- tetragonal MgPbO2(1 0 0) slab (space group #129), 9.6 Å thick film: PBEsol+D3(BJ) IP 4.86 eV
- hexagonal HfZr(11-20) slab (space group #187), 7.9 Å thick film: PBEsol mean NN distance 2.990 Å, z_max − z_min of the slab's atomic positions 6.075 Å, separation of the closest pair of atoms 2.966 Å
- ThCr2Si2-type BaRh2As2 (space group #139): PBEsol atomic volume 20.9 Å^3/atom
- W2MoGe2Si4 (space group Fmm2): PBEsol K0 214 GPa